Calculated properties

r2SCAN ΔSCF on r2SCAN+rVV10 geometries gives a Cl atom (bonded to B, and to Hf of the surface) of intact adsorbed BCl3 on hydroxylated monoclinic HfO2(001) surface (7.6 bridging OH/nm²) (surface coverage 0.95 nm⁻²) (remark: its lab check passed, but had no case like this) a Cl 2p3/2 BE (vs. E_vac of the adsorbate-free surface, one-point calibration to experiment) of 204.38 eV.
PBEsol ΔSCF on r2SCAN+rVV10 geometries gives a Cl atom (in Cl2Si; bonded to Si; accepting an H bond from O; one of 2 alike) of the adsorbed product of the step O-H* + O-SiCl3* → (O)2SiCl2* + HCl (earlier: SiCl4 binds at O-H and loses Cl as HCl) on OH-terminated α-cristobalite SiO2(101) bearing 4.9 single Si–OH groups per square nanometer (surface coverage 0.61 nm⁻²) (remark: its lab check passed, but had no case like this; the product may have lower forms) a Cl 2p3/2 BE (vs. E_vac of the adsorbate-free surface, one-point calibration to experiment) of 206.42 eV.
PBEsol ΔSCF on r2SCAN+rVV10 geometries predicts that a Cl atom (bonded to 3 W of the surface) of the adsorbed product of the step BCl3 → BCl2* + Cl* on bare W(110) (coverage 0.88 per nm²) (remark: its lab check passed, but had no case like this; the product may have lower forms) has a Cl 2p3/2 BE (vs. E_F, one-point calibration to experiment) of 199.71 eV.
r2SCAN ΔSCF on r2SCAN+rVV10 geometries gives a Cl atom (bonded to Hf, and to Si of the surface; one of 2 alike) of intact adsorbed HfCl4 on bare β-Si3N4 (10-10) surface (surface coverage 0.76 nm⁻²) (remark: its lab check passed, but had no case like this; partly dissociated, with a bond stretched by over 18%; at best metastable, as a reacted form is lower) a Cl 2p3/2 BE (vs. E_vac of the adsorbate-free surface, one-point calibration to experiment) of 206.21 eV.